Calculated properties

HSE06-D3(BJ)//r2SCAN+rVV10 predicts that the reaction AlBr2* + F* → Al vacancy + AlFBr2(g) at a top Al atom (originally bonded to 2 O and 2 F) on a-Al$_{2}$O$_{3}$ with an areal fluorine density of 7.2×10¹⁴ cm⁻² (1.11 nm² cell) (remark: not checked against measurements; a state may be metastable; one patch of a glass that a learned potential made; the surface is metastable, as it has a lower form) has a desorption energy (E$_{des}$) of the etch product of 3.22 eV.